First-principles data

* 4H-SiC, pair made of a vanadium atom occupying a silicon lattice site and an interstitial fluorine atom, 4H polytype, charge +2, Cs symmetry, atom: the defect's F, with 1 C and 1 V as neighbours: HSE06 at r2SCAN's lattice Einstein wavenumber ν̃_E in the stiffest direction with the remaining atoms held fixed 782 cm^-1
* Cu (Fm-3m, cubic), freestanding 1.68-nm-diameter nanowire oriented along the [100] direction, 69-atom repeat unit: PBEsol on rescaled r2SCAN geometries (remark: not checked against measurements) energy per atom relative to the bulk crystal at 0 K 0.330 eV per atom, energy relative to bulk, normalised to the nominal surface area (T = 0 K) 1.95 J/m²
* CoO on Co(0001): r2SCAN+rVV10//rev-vdW-DF2 (remark: the same calculation in rev-vdW-DF2 missed its lab check) surface binding energy of the adsorbate, E_b (negative if bound) -4.98 eV, energy of formation from Co(s), H2O(g) and H2(g) 0.61 eV
* EtSH adsorbed on Si(100)-(2×1), with one Cl on each dimer atom, adsorbed without dissociation, 0.85/nm²: RPA@PBEsol//r2SCAN+rVV10 (remark: not checked against measurements) adsorption energy, negative when adsorption is favourable -0.20 eV
* HfO2:Ba (Pca2₁, 3.12% cation-site substitution, 1.56% of O sites vacant for charge balance), biaxially strained (0%) (111) film, one Hf31BaO63 special quasi-random supercell, monodomain state, direction 1 the long axis and direction 3 the polar axis, with P measured from fluorite: LDA (remark: not checked against measurements) stiffness coefficient C44 93 GPa, stiffness coefficient C55 94 GPa, stiffness coefficient C66 129 GPa
* InGaZnO4 quenched into the amorphous state at 270 K ps⁻¹, In atom (bonded to 5 O at 2.04 to 2.25 Å), pristine structure from quench run 6: r2SCAN (remark: such values missed their lab check, which had only other elements; a learned potential made the glass) nuclear quadrupole interaction constant C_Q(¹¹⁵In) 214 MHz, EFG tensor asymmetry 0.73
* reaction Ru(cyclo[C(CHCH3)CHCHCHCH])* → Ru* + cyclo[C(CHCH3)CHCHCHCH]* on Al-terminated RuAl(100) precovered with 7.4 Al per nm², supercell area of 1.07 nm²: RPBE//rev-vdW-DF2 (remark: a lower path, on which other bonds change too, may exist; only an estimate, as no saddle converged; the clean surface's value is doubtful) difference in gas-referenced transition-state energy between the covered and clean surfaces (covered − clean) -0.34 eV
* wurtzite AlN with 8.33% Lu on the cation sublattice, (0001) film, +1% biaxial strain, one Al44Lu4N48 SQS, lowest-barrier unconstrained switching path found, 48 f.u.: PBEsol (remark: not checked against measurements) switching barrier E_b 75.1 meV per formula unit
* m-HfO2, iridium atom occupying a hafnium lattice site, spin magnetic moments of 1 and 0 μB in charge states 0 and -1, respectively: HSE06 + one-dimensional multiphonon theory (remark: the host also self-traps holes; from an extrapolated curve; other routes probably dominate; such values missed their lab check badly, and real capture can be far faster) direct non-radiative multiphonon capture cross-section for holes at 300 K, defect initially in charge state -1 6.2e-24 cm², direct non-radiative multiphonon capture cross-section for holes at 150 K, defect initially in charge state -1 1.4e-24 cm², direct non-radiative multiphonon capture cross-section for holes at 450 K, defect initially in charge state -1 5.2e-23 cm², direct multiphonon hole capture coefficient at 300 K for the defect in charge state -1 4.1e-17 cm³/s, apparent activation energy E_σ for hole capture at charge -1, from the cross-section near 300 K 0.11 eV
* clean (0001) surface of ruthenium, (cyclopentadienyl)tris(dimethylamido)hafnium adsorbed on a full inhibitor layer of trimethoxy(propyl)silane (bound by Si(nPr)(OMe)3 → SiC6H15O3* + ½ H2; 1.9 per nm²), less one molecule per cell,, surface cell area 1.57 nm²: r2SCAN+rVV10 (remark: not checked against measurements) adsorption energy for molecular (undissociated) adsorption, negative if favourable -2.00 eV
* the gas-phase dissociation SiMe3(vinyl)⁺ → SiMe2(vinyl)⁺ + CH3: ωB97M-V//ωB97X-D3(BJ) (remark: not checked against measurements) dissociation energy D_0 0.85 eV
* isolated system of one neutral ruthenium atom and one neutral rhodium atom, spin treatment: unrestricted, state: lowest found: scalar-relativistic r2SCAN ⟨S²⟩ value at R = 0.3 Å 0.75, ⟨S²⟩ value at R = 0.35 Å 3.75, ⟨S²⟩ value at R = 0.4 Å 0.78, ⟨S²⟩ value at R = 0.45 Å 3.77, ⟨S²⟩ value at R = 0.5 Å 8.80, ⟨S²⟩ value at R = 0.6 Å 8.75